First-principles data

Calculations on a surface O atom (bonded to 2 Hf, and to Hf of the adsorbate; 0.2 Å above the adsorbate-free surface's top heavy atom) beside intact adsorbed HfCl4 on bare monoclinic HfO2(001) (coverage 0.95 per nm²) with PBEsol ΔSCF on r2SCAN+rVV10 geometries (remark: its lab check passed, but had no case like this; the surface is metastable, as it has a lower form; partly dissociated, with a bond stretched by over 18%; a bond of the surface opens) yield a core-level O 1s binding energy (from the vacuum level of the adsorbate-free surface, calibrated to one measured line) of 536.26 eV and a core-level O 1s binding-energy shift (relative to the substrate's own line) of 0.08 eV.
With r2SCAN+rVV10, we obtain for the band of the bend of CH bonded to two C and Hf (mixed with the C-C stretch of CH bonded to two C and Hf; the highest in wavenumber of 5 such; 2 modes per cell) at the reacting site before the step O-Hf(C5H5)(OH)2* + H2O → O-Hf(OH)3* + CpH (earlier: HfCp(NMe2)3 binds at O-H and loses NMe2 as HNMe2, then H2O replaces the grafted group's NMe2 with OH, releasing HNMe2 (twice)) on α-cristobalite SiO₂(101) slab bearing 4.9 single silanols (≡Si-OH) per square nanometer of surface (in-plane cell area of 1.6 nm²) (remark: such values missed their lab check in r2SCAN+rVV10) a harmonic wavenumber (intensity-weighted mean) of 1463 cm-1 and a harmonic wavenumber with D in place of H of 1348 cm-1.